the reaction CH3OH* → CH3* + OH* on Mo(321) precovered with 1.2 C6H6 per nm², 1.67 nm² cell by harmonic transition-state theory on RPBE//rev-vdW-DF2 → log10(kf/s⁻¹) at 200 °C 6.3, log10(kf/s⁻¹) at 300 °C 7.7, log10(kf/s⁻¹) at 400 °C 8.6, log10 of the backward rate constant in site⁻¹ s⁻¹ at 300 °C and unit coverages -11.6
bond scission of adsorbed CH3NH that gives CH3N* and H* on platinum (111) by harmonic transition-state theory on r2SCAN+rVV10//rev-vdW-DF2 (remark: the same calculation in rev-vdW-DF2 missed its lab check on barriers) → log10(kf/s⁻¹) at 200 °C 3.6, log10(kf/s⁻¹) at 300 °C 5.3, log10(kf/s⁻¹) at 400 °C 6.5, log10 of the backward rate constant in site⁻¹ s⁻¹ at 300 °C and unit coverages 0.1
SiH3Cl* dissociation to SiH2Cl* + H* on the Ti5Si3(0001) surface exposing both Si and Ti by harmonic transition-state theory on rev-vdW-DF2 (remark: this method missed its lab check on barriers; the program warned about an electronic state; the saddle has no imaginary mode on a rigid slab; the barrier may be too low, as DFT didn't follow the whole path; it probably has a faster way to split) → log10(kf/s⁻¹) at 200 °C 9.7, log10(kf/s⁻¹) at 300 °C 10.3, log10(kf/s⁻¹) at 400 °C 10.6, log10 of the backward rate constant in site⁻¹ s⁻¹ at 300 °C and unit coverages 0.7
reaction Cu(CF3C(O)CC(CF3)O)(cod)* → Cu(cod)* + CF3C(O)CC(CF3)O* on Al-terminated θ-CuAl2(001), cod: 1,5-cyclooctadiene by harmonic transition-state theory on optB88-vdW//rev-vdW-DF2 (remark: the same calculation in rev-vdW-DF2 missed its lab check on barriers) → log10(kf/s⁻¹) at 200 °C 11.1, log10(kf/s⁻¹) at 300 °C 11.4, log10 of the backward rate constant in site⁻¹ s⁻¹ at 300 °C and unit coverages 5.4